First-principles data

Pa$_2$GeS (P4/mmm, #123); r²SCAN, at 300 K with vibrations; mean atomic volume at T = 300 K (r²SCAN, lattice vibrations included): 23.18 Å³/atom